Computed values

DFT-PBE predicts that GdCo$_2$Ge$_2$ in #139 has a magnetic moment per atom of 1.42 μ_B/atom.